Computed values

transition-state theory with Eckart tunneling on r2SCAN-D4//ωB97X-D3(BJ) predicts that the gas-phase conversion of WO(OH)2F2 to WO(OH)3F via protonolysis by H2O with release of HF (remark: the same calculation in ωB97M-V missed its lab check on rates) has a log10 of the rate constant in cm³ molecule⁻¹ s⁻¹ (100 °C, high-pressure limit) of -14.5, a log10 of the rate constant in cm³ molecule⁻¹ s⁻¹ (200 °C, high-pressure limit) of -14.0, a log10 of the rate constant in cm³ molecule⁻¹ s⁻¹ (300 °C, high-pressure limit) of -14.0 and a log10 of the rate constant in cm³ molecule⁻¹ s⁻¹ (400 °C, high-pressure limit) of -13.9.

HSE06-D3//r2SCAN+rVV10 predicts that SiH3(NMe2) adsorbed on bare 4H-SiC(11-20) (coverage 0.93 × 10¹⁴ cm⁻², molecular state) (remark: the same calculation in r2SCAN+rVV10 missed its lab check; at best metastable, as a reacted form is lower in r2SCAN+rVV10) has an adsorption energy (negative if bound) of -2.02 eV.

TASK predicts that an As vacancy near the interface of pseudomorphic In0.5Ga0.5As on InP(001) (0.8 Å into the In0.5Ga0.5As from interface 1) (remark: one site in one model; a metastable level in HSE06; the same calculation in HSE06 missed its lab check) has a transition level above valence band of In0.5Ga0.5As (+1/0) of 0.52 eV and a transition level above valence band of In0.5Ga0.5As (0/-1) of 0.49 eV.

PBEsol predicts that H diffusion along the Σ11 (113)[1-10] symmetric tilt grain boundary in fcc Cu (remark: the same calculation in r2SCAN missed its lab check) has a segregation energy from its most stable site in bulk Cu (negative if bound) of -0.10 eV.

BEEF-vdW on rescaled rev-vdW-DF2 geometries gives Ir in place of one Al atom 2.9 Å below the Al-terminated NiAl(100) surface (remark: the same calculation in rev-vdW-DF2 missed its lab check on pure metals) a segregation energy (from the like site 5.7 Å deep, negative if this site is favored) of -0.68 eV.

PBEsol ΔSCF on r2SCAN+rVV10 geometries gives a surface O atom (bonded to 2 H and Al; donating an H bond to F, donating an H bond to O; 0.1 Å above the adsorbate-free surface's top heavy atom) beside intact adsorbed WF6 on AlN(10-10), with one OH on each top Al and one H on each top N (coverage 1.08 per nm²) (remark: its lab check passed, but had no case like this; the surface is metastable, as it has a lower form; partly dissociated, with a bond stretched by over 18%; at best metastable, as a reacted form is lower; a bond of the surface opens) a core-level O 1s binding energy (from the vacuum level of the adsorbate-free surface, calibrated to one measured line) of 538.54 eV.

DD-r2SCAN predicts that a La atom occupying a Zr lattice site in monoclinic ZrO2 (space group P2_1/c) (total spin moment of 3 μB in the +2 charge state and 2 μB in the +1 charge state) (remark: the same atoms are lower as another defect; the host also self-traps holes; from an extrapolated curve; such barriers missed their lab check, and real ones can be far lower) has a classical capture barrier from the configuration-coordinate curves (hole capture at charge +1) of 0.04 eV and a Marcus capture barrier (hole capture at charge +1) of 0.05 eV.

r2SCAN predicts that an H atom (of a hydroxyl; nearest O at 0.982 and 1.91 Å; its O has Ga at 1.93 Å (which has 5 O), Ga at 2.11 Å (6 O), In at 2.62 Å (6 O)) at interstitial H (charge +1; as a hydroxyl; nearest metals Ga at 2.4 Å, In at 2.6 Å, Ga at 2.6 Å, In at 2.9 Å and In at 2.9 Å) in amorphous InGaZnO_x (In/Ga/Zn molar ratio 3/1/1) (remark: such values missed their lab check, which had only other elements; a learned potential made the glass) has a quadrupole coupling C_Q of ²H of 0.242 MHz and a field-gradient asymmetry η of 0.04.

r2SCAN+rVV10 gives the band of the antisymmetric Ga-N stretch of N bonded to three Ga and Mo (the highest in wavenumber of 3 such; one mode per cell) at the reacting site after the step MoO2Cl2 → MoO2Cl* + Cl* on clean GaN(10-10) (in-plane cell area of 1.0 nm²) (remark: the product may have lower forms) a harmonic wavenumber of 603 cm-1.

r2SCAN predicts that a Ga atom (neighbours O at 1.85, 1.92, 1.94, 2.05 and 2.08 Å; nearest metal Ga at 2.79 Å; 5.01 Å from the defect) at an O vacancy holding one H (charge 0; as H on metal; the missing O was bonded to 4 Zn; nearest metals Zn at 1.5 Å, Zn at 1.6 Å, Zn at 1.8 Å, Zn at 2.4 Å and Zn at 3.5 Å) in amorphous ternary oxide containing gallium and zinc in a mole ratio of 1 to 2 (remark: not checked against measurements; a learned potential made the glass; this method's Ga and In couplings were 30 to 70% too small in two measured radicals; the isotropic part lacks core polarization; this form is never the stable one in HSE06) has an isotropic ⁶⁹Ga hyperfine coupling of 36.8 MHz, a principal ⁶⁹Ga hyperfine value (smallest in size) of 34.5 MHz, a principal ⁶⁹Ga hyperfine value (middle in size) of 35.0 MHz and a principal ⁶⁹Ga hyperfine value (largest in size) of 40.9 MHz.

rev-vdW-DF2 gives Ti(CH3)Cl2 adsorbed on N/Ti-terminated TiN(100) a Ti-Cl bond length within the adsorbate of 2.32 Å.

rev-vdW-DF2 predicts that NH3 on O-precovered Rh(111) (11.9 O/nm²) (in-plane cell area 1.01 nm²) has a shortest bond from adsorbate N to surface Rh of 2.14 Å and a N-H bond length within the adsorbate of 1.03 Å.

HSE06 predicts that La on Zr's site next to Y on Hf's site in HfZrO4 (space group Pc) (polar orthorhombic phase, Hf and Zr in alternate (001) planes, charge -1, spin 1/2, about C1 symmetry, nucleus: Y with 7 O at 2.19 to 2.31 Å, part of the defect, 4.5 Å from the atom with the most spin) (remark: this charge is never the stable one; the isotropic part lacks core polarization) has an isotropic ⁸⁹Y hyperfine coupling a of -0.03 MHz and an axial ⁸⁹Y hyperfine coupling b (A∥ = a + 2b) of -0.03 MHz.

PBEsol predicts that polar Pca2₁ Hf0.5Zr0.5O2 with cation-site fractions of 6.25% Si and 6.25% Ce (cell and ions relaxed to zero stress, single Hf14Zr14Si2Ce2O64 SQS cell, single-domain state, 1 along the long axis, 3 along P measured from the fluorite phase) (remark: not checked against measurements) has a piezoelectric constant e33 of -2.01 C/m², a piezoelectric constant e31 of -1.58 C/m², a piezoelectric constant e32 of -2.04 C/m², a piezoelectric constant e15 of -0.21 C/m² and a piezoelectric constant e24 of 0.82 C/m².

r2SCAN gives an O atom (bonded to 2 In and 2 Zn; 3.89 Å from the defect) at interstitial H (charge -1; as H on metal; nearest metals Zn at 1.7 Å, Zn at 1.7 Å, Zn at 2.1 Å, Zn at 2.6 Å and In at 3.1 Å) in amorphous ternary oxide containing indium and zinc in a mole ratio of 1 to 5 (remark: not checked against measurements; a learned potential made the glass; usually not the lowest form at this charge; without the cell's charged background, about 0.2 eV higher per unit of positive charge; with the core hole its sign may differ) an initial-state O 1s binding-energy shift (relative to its element's mean in the defect-free film) of 0.06 eV and an initial-state O 1s binding-energy shift (relative to the same atom without the defect) of 0.02 eV.

r2SCAN gives a free-standing 1.17 nm thick (112) film of Al3Hf (space group I4/mmm) (D022 structure, 5 atomic layers, 300 K, current along [11-1], by projection on atomic spheres) a share of the ballistic conductance (layer 1 from the top, Al/Hf) of 27.9 %, a share of the ballistic conductance (layer 2 from the top, Al/Hf) of 15.5 % and a share of the ballistic conductance (layer 3 from the top, Al/Hf) of 13.2 %.

r2SCAN gives a Hf atom (bonded to 5 O at 2.05 to 2.42 Å and 1 Ti at 3.03 Å; 3.8 Å from the defect's centre; 2.7 Å into the orthorhombic Hf0.5Zr0.5O2 from the electrode's outer plane that the polarization points away from) at F on O's site (1.4 Å outside the electrode's outer plane that the polarization points away from) in a stack of orthorhombic Hf0.5Zr0.5O2 sandwiched between two TiN(111) electrodes (remark: one small model of the interface; atoms move off their sites; the stack's own moments are left out) a Bader charge of Hf (ground state) of 1.83 e and a gain of electrons on the atom with a core hole (in the bands within about 1 eV of the Fermi level) of 0.68.

HSE06 predicts that near-interfacial oxygen vacancy in the GeO2/Ge(111) system (0.6 Å from interface 1 in a-GeO2, coordinated by 2 Ge) (remark: one site in one model; one charge is only metastable; this method missed its lab check) has a transition level above valence band of amorphous GeO2 (0/-1) of 4.36 eV, a transition level below conduction band of amorphous GeO2 (0/-1) of 0.82 eV, a transition level above valence band of Ge (-1/-2) of 1.09 eV, a transition level below conduction band of Ge (-1/-2) of -0.43 eV, a transition level above valence band of amorphous GeO2 (-1/-2) of 4.41 eV and a transition level below conduction band of amorphous GeO2 (-1/-2) of 0.78 eV.

HSE06 predicts that Al on Sn's site next to Ta on Sn's site in rutile SnO2 (space group P42/mnm) (charge +1, spin 1/2, about Cs symmetry, nucleus: Al with 6 O at 1.91 to 2.11 Å, part of the defect, 2.03 Å from the atom with the most spin) (remark: the isotropic part lacks core polarization) has a principal ²⁷Al hyperfine value (smallest in size) of -14.8 MHz, a principal ²⁷Al hyperfine value (middle in size) of -17.7 MHz and a principal ²⁷Al hyperfine value (largest in size) of -17.8 MHz.

RPBE ΔSCF on r2SCAN+rVV10 geometries predicts that a surface Co atom (bonded to 9 Co, and to Cl and In of the adsorbate; 0.1 Å above the adsorbate-free surface's top heavy atom) beside reacted InCl3 (split into In (on Co) and 3 × Cl (on Co)) on bare Co(0001) (coverage 1.19 per nm²) (remark: its lab check passed, but had no case like this; other products may be lower; about the mean of a spin-split line) has a core-level Co 2p3/2 binding-energy shift (relative to the substrate's own line) of -0.21 eV.

rev-vdW-DF2 gives C2H2 at Ni-terminated Ni2Si(100) (δ phase, b < a < c axis convention) precovered by 19.1 Si per nm² (in-plane cell area 1.05 nm²) (remark: the surface itself rearranges; the layer rearranges into a lower form than its reference; an adsorbed state may be short-lived) a shortest bond from adsorbate C to surface Si of 1.86 Å, a C-H bond length within the adsorbate of 1.10 Å and a C-C bond length within the adsorbate of 1.35 Å.

r2SCAN predicts that CdTe (space group F-43m) ((111)[-1-12] shear loading, all other σij = 0) has a volume change (at 21% shear strain) of -1.2 % and a volume change (at 24.5% shear strain) of -1.6 %.

DD-PBE0 on r2SCAN geometries predicts that the Mg interstitial defect in hydrogenated a-C with 36 at.% H (Fermi level at the middle of the band gap) (remark: not checked against measurements; the glass is a bond-switching model; no lower charge was tried) has a most stable charge state of 0.00 e.

LC-ωPBE-D3(BJ)/SMD//B3LYP-D4 with no outer waters and a literature proton hydration energy predicts that the deprotonation of [Te(HO2)(OH)3] to [TeO(HO2)(OH)2]⁻ and H⁺ in aqueous solution (ligand, in any protonation state: peroxide) (remark: the same calculation in ωB97M-V/SMD missed its lab check; the method's mean absolute error on like measurements is 4.1 log units) has a pKa at 25 °C of 9.1.

r2SCAN+rVV10 predicts that a Zr atom (in C9H17N2Zr; bonded to 2 N and 5 C, and to O of the surface) of the adsorbed product of the step O-H* + ZrCp(NMe2)3 → O-Zr(C5H5)(NMe2)2* + HNMe2 on OH/H-terminated Ge(100)-(2×1) (one of each per dimer, all OH on the same side of the dimer row) (θ = 0.78 nm⁻²) (remark: the product may have lower forms) has a shortest bond length Zr-N of 2.04 Å, a longest bond length Zr-N of 2.11 Å, a shortest bond length Zr-C of 2.50 Å, a longest bond length Zr-C of 2.56 Å, a bond length Zr-O (to the surface) of 1.96 Å and a height above the adsorbate-free surface's top heavy atom of 1.9 Å.

r2SCAN-D4//ωB97X-D3(BJ) predicts that the gas-phase formation of SiH4 and AlH2(CH3O) from SiH3OCH3 and AlH3 via ligand exchange (remark: not checked against measurements) has a reaction enthalpy at 298 K of -57.9 kJ/mol.

r2SCAN+rVV10 gives the reaction Zn-O + NH3 → Zn-NH2 + H-O of one molecule with one Zn-O bond in ZnSnO3 in non-crystalline form (at one 1.96 Å bond picked for a low product, with the attacked Zn bonded to 4 O, and the leaving O to 3 Zn and 1 Sn at angles of 98°, 109° and 148° to the bond) (remark: a learned potential made the glass; other bonds change too; includes a lasting rearrangement of the glass) a zero-point correction to the energy of the molecule beside the bond before it reacts (relative to the free gas and the empty glass) of 0.14 eV.

HSE06 at r2SCAN's lattice gives an O atom occupying a F lattice site adjacent to an O atom occupying a F lattice site in fluorite CaF2 (charge 0, D2h symmetry, local vibrational mode: the 2nd highest of 3) a harmonic wavenumber of 513 cm-1.

HSE06 ΔSCF predicts that an O atom (bonded to 2 Si at 1.65 to 1.66 Å with an angle of 147°; 2.5 Å from the defect's centre; 1.2 Å into the amorphous SiO2 from the interface) at a Si dangling bond (backed by two Si and one Ge, a model of the Pb1 centre) with added OH (charge 0; 0.2 Å into the amorphous SiO2 from the interface) in a stack of SiO2 on Si0.75Ge0.25(001) pseudomorphic to Si (remark: atoms' shifts narrowly missed their lab check; one small model of the interface; the alloy is an ordered stand-in) has a core-level O 1s binding-energy shift (relative to the same atom without the defect) of 0.38 eV.

r2SCAN gives a Zn atom (neighbours O at 1.94, 1.95 and 1.97 Å; H at 1.66 Å; nearest metal Zn at 2.77 Å; 1.66 Å from the defect) at an O vacancy holding two H (charge 0; as two H on metals; the missing O was bonded to 2 In and 2 Zn; nearest metals In at 2.1 Å, Zn at 2.3 Å, In at 2.4 Å, Zn at 2.6 Å and Zn at 3.7 Å) in amorphous InGaZnO_x (In/Ga/Zn molar ratio 5/1/3) (remark: not checked against measurements; a learned potential made the glass; with the core hole its sign may differ) an initial-state Zn 1s binding-energy shift (relative to its element's mean in the defect-free film) of 0.63 eV and an initial-state Zn 1s binding-energy shift (relative to the same atom without the defect) of 0.75 eV.

r2SCAN+rVV10//rev-vdW-DF2 predicts that CH3 adsorbed on Mo(321) precovered with 1.8 acac per nm² (1.67 nm² cell, acac: acetylacetonate) (remark: the same calculation in rev-vdW-DF2 missed its lab check on clean surfaces; the layer has a lower arrangement that the search missed; the clean surface's cell may differ in width) has a change in adsorption energy from the clean surface (positive if weaker) of 0.03 eV.

HISS gives an O vacancy near the interface of amorphous HfO2 on monolayer WS2 (4.3 Å into the amorphous HfO2 from interface 2, at a site bonded to 4 Hf, Fermi level at the VBM of monolayer WS2, against O2 molecules) (remark: one site in one model; includes a wider rearrangement of the stack; not converged with the cell's size; a lower structure may be missing; not checked against measurements) a formation energy (charge +2) of -0.02 eV.